First-principles data

When a complex of a vacancy on the arsenic sublattice and boron at the gallium position in gallium monoarsenide (charge 0, spin 1/2, about Cs symmetry, nucleus: As with 4 Ga at 2.45 to 2.46 Å, 5.87 Å from the atom with the most spin) is calculated with DD-PBE0 on HSE06 geometries (remark: this charge is never the stable one), the ⁷⁵As NQCC is 10.4 MHz and the net spin within the atom's Voronoi cell is 0.021 electrons.